crystal, case, functional, remark, binding energy to the surface (negative if bound) [eV]
SiH3(NMe2) adsorbed on bare Cu2O(111), "coverage 0.81 per nm², intact", ωB97M-V//r2SCAN+rVV10, "not checked against measurements; at best metastable, as a reacted form is lower in r2SCAN+rVV10", -1.78